DFT results

PBEsol run on InN (F-43m) finished: bulk modulus B_0 = 135 GPa [measured: InN (wurtzite, P63mc): bulk modulus = 125 GPa (X-ray diffraction)]